Simulation summary

Task: estimate the r²SCAN result for an O atom (neighbours Zn at 1.99 Å (which has 4 O), Zn at 2.03 Å (4 O), In at 2.11 Å (5 O), In at 2.12 Å (5 O); 2.42 Å from the defect) at interstitial H (charge -1; as H on metal; nearest metals Zn at 1.8 Å, In at 2.0 Å, Zn at 2.6 Å, Ga at 2.8 Å and Ga at 2.9 Å) in a-In–Ga–Zn–O with cation ratio In:Ga:Zn = 1:3:2 (remark: not checked against measurements; a learned potential made the glass; usually not the lowest form at this charge; without the cell's charged background, about 0.2 eV higher per unit of positive charge; with the core hole its sign may differ).
Answer: O 1s XPS binding energy shift (initial-state approximation) referenced to the mean of all O sites in the defect-free film -0.54 eV and ΔEB(O 1s, initial state) with respect to the same site in the defect-free cell -0.71 eV

Q: What does harmonic transition-state theory on r²SCAN+rVV10//rev-vdW-DF2 give for the reaction Al(CH3CH(CH2)CH3)2(Cp)* → Al(CH3CH(CH2)CH3)(Cp)* + CH3CH(CH2)CH3* on Al/Cu-terminated η2-CuAl(001) (axes b < c < a) (remark: the same calculation in rev-vdW-DF2 missed its lab check on barriers; an adsorbate's ring lies on the surface, and has nearly left its metal)?
A: The log10 of the rate constant of the forward reaction in s⁻¹ at 200 °C is 12.2, the log10 of the rate constant of the forward reaction in s⁻¹ at 300 °C is 12.5 and the log10 of the rate constant of the forward reaction in s⁻¹ at 400 °C is 12.7.